| Formula | Space group | Method | Bulk modulus [GPa] |
|---|---|---|---|
| MgNi8Zn11Ge4 | Cm, No. 8 | r2SCAN+rVV10 | 134 |
| AuTaWO6 | C2221, No. 20 | r2SCAN+U | 136 |